Simulation summary

- Fe3Cu2Co2 (space group C2/m): PBEsol+SOC DOS near EF (about ±0.2 eV) 0.844 states/eV per atom, largest single-site spin moment (m_max) 2.430 μB, magnitude of the largest atomic orbital magnetic moment 0.081 μB